First-principles data

Calculations on gaseous LuI (name: lutetium monoiodide) with binary-encounter-Bethe (BEB) theory on G0W0 levels//ωB97X-D3(BJ) (remark: not checked against measurements) yield an electron-impact ionisation rate coefficient for Maxwellian electrons at kT = 2 eV of 1.6e-15 m³/s, an electron-impact ionisation rate coefficient for Maxwellian electrons at kT = 3 eV of 8e-15 m³/s, an electron-impact ionisation rate coefficient for Maxwellian electrons at kT = 5 eV of 3.4e-14 m³/s and an electron-impact ionisation rate coefficient for Maxwellian electrons at kT = 10 eV of 1.2e-13 m³/s.

Calculations on a nitrogen atom occupying an oxygen lattice site neighboring an yttrium atom occupying a zirconium lattice site (N_O–Y_Zr) in zirconium silicate (space group I4_1/amd, no. 141) (charge 0, spin 1, about Cs symmetry, nucleus: Si with 3 O at 1.58 to 1.60 Å and 1 N at 1.78 Å, 1.78 Å from the atom with the most spin) with r2SCAN on HSE06 geometries (remark: the isotropic part lacks core polarization) yield a ²⁹Si isotropic hyperfine coupling constant of 27.5 MHz and a ²⁹Si anisotropic hyperfine parameter b (with A∥ = a + 2b) of -0.14 MHz.